crystal; symmetry; case; functional; result
CaMgIn; P-62m; -; DFT-PBE; calculated band-gap energy 0.00 eV
monoclinic NiCoO4; P2/m; -; DFT-r2SCAN; ΔHf -0.95 eV/atom
V4Al; I4/mmm; no spin; DFT-r2SCAN; volume per atom 13.7 Å3/atom
Na2GaAlTe4; I-42m; -; DFT-r2SCAN; "calculated density 4.63 g/cm3; energy relative to competing phases 13 meV/atom; crystal binding energy relative to isolated atoms 2.98 eV/atom"